Computed values

HSE06 hybrid DFT gives Cu2IrAg [P4/mmm, no. 123] a lowest zone-center optical phonon frequency (negative if imaginary) of 24.76 1/cm. r2SCAN meta-GGA predicts that Cu3AsSe3S [R3m, no. 160] (at 4 GPa) has a N(E) within ~0.2 eV of EF of 0.294 states/eV per atom.